r2SCAN+U run on FeScIn2O6 (R3), at 300 K finished: κ_L along a = 12 W/(m·K), lattice thermal conductivity κ_l in the b direction = 12 W/(m·K), LTC along the c-axis = 11 W/(m·K)
r2SCAN+U run on VPP ((VO)2P2O7) (Pbcn), at T = 300 K finished: lattice thermal conductivity κ_L = 7.1 W/(m·K), isotopically pure lattice thermal conductivity = 7.2 W/(m·K), lattice thermal conductivity κ_L for 100 nm grains = 4.4 W/(m·K), lattice thermal diffusivity α_L = 3.1 mm²/s, volumetric heat capacity at constant volume = 2.33 MJ/(m³ K), heat-capacity-weighted anharmonic linewidth (% of frequency) = 1.7
r2SCAN+rVV10 run on Al2CaSe4 (Cccm), at T = 300 K finished: lattice thermal conductivity κ_L = 2.3 W/(m·K), isotopically pure lattice thermal conductivity = 2.4 W/(m·K), lattice thermal conductivity κ_L for 100 nm grains = 1.8 W/(m·K), lattice thermal diffusivity α_L = 1.5 mm²/s, volumetric heat capacity at constant volume = 1.52 MJ/(m³ K), heat-capacity-weighted anharmonic linewidth (% of frequency) = 1.9
r²SCAN run on lanthanum yttrium sulfide (LaYS3) (P21/m), at T = 600 K finished: κ_L along a = 0.75 W/(m·K), lattice thermal conductivity κ_l in the b direction = 1.4 W/(m·K), LTC along the c-axis = 0.88 W/(m·K)
r2SCAN+U run on MnO4Sb (Cmmm), at T = 600 K finished: κ_L along a = 15 W/(m·K), lattice thermal conductivity κ_l in the b direction = 5.4 W/(m·K), LTC along the c-axis = 29 W/(m·K)
r²SCAN run on Bi2BrO4Sm (P4/mmm), at T = 600 K finished: lattice thermal conductivity κ_L = 3.2 W/(m·K), isotopically pure lattice thermal conductivity = 3.2 W/(m·K), lattice thermal conductivity κ_L for 100 nm grains = 2.6 W/(m·K), lattice thermal diffusivity α_L = 1.4 mm²/s, volumetric heat capacity at constant volume = 2.23 MJ/(m³ K), heat-capacity-weighted anharmonic linewidth (% of frequency) = 6.5
r2SCAN+rVV10 run on S4Sn3 (C2/m), at T = 300 K finished: lattice thermal conductivity κ_L = 1.3 W/(m·K), isotopically pure lattice thermal conductivity = 1.3 W/(m·K), lattice thermal conductivity κ_L for 100 nm grains = 1.1 W/(m·K), lattice thermal diffusivity α_L = 0.82 mm²/s, volumetric heat capacity at constant volume = 1.61 MJ/(m³ K), heat-capacity-weighted anharmonic linewidth (% of frequency) = 5.1
r²SCAN run on silicon (Si), at T = 300 K finished: lattice thermal conductivity κ_L = 160 W/(m·K), isotopically pure lattice thermal conductivity = 170 W/(m·K), lattice thermal conductivity κ_L for 100 nm grains = 45 W/(m·K), lattice thermal diffusivity α_L = 98 mm²/s, volumetric heat capacity at constant volume = 1.63 MJ/(m³ K), heat-capacity-weighted anharmonic linewidth (% of frequency) = 0.28 [measured: thermal conductivity 1.5 W/(cm K) (diamond)]
r²SCAN run on Ga4O8Si (C2/m), at T = 300 K finished: κ_L along a = 7.6 W/(m·K), lattice thermal conductivity κ_l in the b direction = 16 W/(m·K), LTC along the c-axis = 9.8 W/(m·K)
r²SCAN run on terbium disulfide (TbS2) (P21/c), at T = 300 K finished: lattice thermal conductivity κ_L = 2.9 W/(m·K), isotopically pure lattice thermal conductivity = 2.9 W/(m·K), lattice thermal conductivity κ_L for 100 nm grains = 2.1 W/(m·K), lattice thermal diffusivity α_L = 1.5 mm²/s, volumetric heat capacity at constant volume = 1.87 MJ/(m³ K), heat-capacity-weighted anharmonic linewidth (% of frequency) = 1.9
r²SCAN run on C3Y4 (I-43d), at T = 600 K finished: lattice thermal conductivity κ_L = 2.1 W/(m·K), isotopically pure lattice thermal conductivity = 2.1 W/(m·K), lattice thermal conductivity κ_L for 100 nm grains = 1.9 W/(m·K), lattice thermal diffusivity α_L = 0.91 mm²/s, volumetric heat capacity at constant volume = 2.27 MJ/(m³ K), heat-capacity-weighted anharmonic linewidth (% of frequency) = 5.7
r²SCAN run on NaAl(PO4)F (C2/c), at 300 K finished: κ_L along a = 5.6 W/(m·K), lattice thermal conductivity κ_l in the b direction = 5.8 W/(m·K), LTC along the c-axis = 5.1 W/(m·K)